Calculated properties

DFT (PBEsol) run on tetragonal Ir₂Ni₂GeSi (P4mm, tetragonal) finished: volume per atom = 13 A^3/atom